Simulation summary

[LAK on r2SCAN geometries] amorphous oxide of Ga and Zn in the atomic ratio 5:1, O atom (bonded to 2 Ga and 2 Zn; 3.28 Å from the defect) at an O vacancy holding one H (charge +1; as H on metal; the missing O was bonded to 3 Ga; nearest metals Ga at 1.8 Å, Ga at 2.3 Å, Ga at 3.1 Å, Zn at 3.1 Å and Ga at 3.5 Å) (remark: such values missed their lab check; a learned potential made the glass): quadrupole coupling C_Q of ¹⁷O = -2.23 MHz
[PBE0-D3(BJ) on r2SCAN+rVV10 geometries] Na2Si2O5 with an amorphous structure, reaction Na-O + NH3 → Na-NH2 + H-O of one molecule with one Na-O bond, mean over 3 typical bonds (remark: barely checked against measurements; a learned potential made the glass; probably about 0.2 eV too low, to judge by coupled cluster on molecules; the search is unsure in glasses with a metal; many such bonds gave no path; at some sites the attacked bond doesn't fully break; a higher saddle may lie on the way; at some sites it includes a lasting rearrangement of the glass): transition-state energy (relative to the free gas and the empty glass) = 1.73 eV
[HISS] wurtzite aluminum nitride (space group P63mc), defect pair of a Ca-on-Al substitution and a missing N atom, net spin 0 μB at charge +2 and 1 μB at charge +1 (remark: such barriers missed their lab check, and real ones can be far lower): Marcus capture barrier (electron capture at charge +2) = 2.36 eV, classical capture barrier from the configuration-coordinate curves (hole capture at charge +1) = 0.12 eV, Marcus capture barrier (hole capture at charge +1) = 0.09 eV
[r2SCAN molecular dynamics] bare monoclinic HfO2(-111) slab, one impact of a neutral 25 eV He atom, incident along the normal, on a line that passes 0.80 Å from O 1.2 Å below the top and 1.59 Å from Hf 1.2 Å below the top, slab at 0 K, depths below the host's highest atom, negative above it (remark: one trajectory, not a mean): depth of the projectile (at 319.2 fs) = 2.96 Å
[r2SCAN+rVV10] bare (111)-oriented Al, band of the Al-F stretch of F bonded to two Al (one mode per cell) at the reacting site after the step MoF6 → MoF5* + F*, 1.1 nm² cell (remark: not checked against measurements; the product may have lower forms): infrared intensity (per cell, field normal to the surface) = 1.1 km/mol
[RPBE on rescaled r2SCAN geometries] Mo (space group Im-3m), cleavage through a sheet of S on Mo sites in the (100) plane, 2.52 S per nm² or 1 per 4 primitive cells of the plane, neutral cell, cut between atomic planes 1.58 Å apart (remark: not checked against measurements; may be of another magnetic state): change in the rigid work of separation per S atom (from the pure crystal's) = -2.69 eV, peak traction (in rigid separation, estimated at r2SCAN's peak opening) = 32.9 GPa, relative change in the peak traction (from the pure crystal's, estimated at r2SCAN's peak opening) = -11.3 %
[r2SCAN+rVV10] a single Pb adatom on Cu(111) (remark: this method missed its lab check on barriers): hopping diffusion barrier in the easiest direction = 0.041 eV
[r2SCAN molecular dynamics] NH2/NH-terminated amorphous Si3N4 after structural rearrangement, one impact of a neutral 25 eV H atom, incident along the normal, on a line that passes 1.12 Å from N 4.2 Å below the top and 0.41 Å from Si 5.2 Å below the top, slab at 0 K, depths below the host's highest atom, negative above it (remark: one trajectory, not a mean; a learned potential made the glass): gain in potential energy (at 0.1 fs) = -0.02 eV, gain in potential energy (at 1 fs) = -0.03 eV, gain in potential energy (at 2 fs) = -0.03 eV, gain in potential energy (at 2.9 fs) = -0.04 eV, gain in potential energy (at 3.8 fs) = -0.05 eV, gain in potential energy (at 4.7 fs) = -0.06 eV
[r2SCAN on HSE06 geometries] MgO (space group Fm-3m), B on Mg's site next to F on O's site, charge +1, spin 1/2, about Cs symmetry, nucleus: O with 1 B at 1.53 Å and 5 Mg at 2.09 to 2.40 Å, 1.53 Å from the atom with the most spin, mean of 2 alike (remark: in a test radical the isotropic part was over 25% off the all-electron value): isotropic ¹⁷O hyperfine coupling a = -76.7 MHz, axial ¹⁷O hyperfine coupling b (A∥ = a + 2b) = -7.43 MHz
[RPBE//rev-vdW-DF2] AlCpCl2 adsorbed on Al-terminated NiAl(100) (remark: the same calculation in rev-vdW-DF2 missed its lab check; an adsorbate's ring lies on the surface, and has nearly left its metal; some starts fell apart, so it may be short-lived): adsorption energy (negative if bound) = -1.71 eV, formation energy (against Al(s), CH4(g), HCl(g) and H2(g)) = 2.71 eV
[rev-vdW-DF2] the reaction Ru(hfac)2(CO)2* → Ru(hfac)(CO)2* + hfac* on Ru(0001) precovered with 23.9 B per nm², 1.59 nm² cell, hfac: hexafluoroacetylacetonate (remark: this method missed its lab check on clean surfaces' barriers; the surface itself rearranges; the search may have missed a lower arrangement of the layer; the clean surface was searched harder than the layer; only an estimate, as no saddle converged; the clean surface's value is doubtful; it binds differently on the clean surface): energy of the transition state less that on the clean surface, both relative to the gas = 2.17 eV
[r2SCAN on r2SCAN+rVV10 geometries] uncovered (100) face of Si0.5Ge0.5, reconstructed into asymmetric dimers with primitive (2×2) periodicity, C atom (bonded to 2 C and O) of intact adsorbed acetylacetone (enol), coverage 0.82 per nm² (remark: one random arrangement of the alloy): Bader charge of C (ground state) = 0.37 e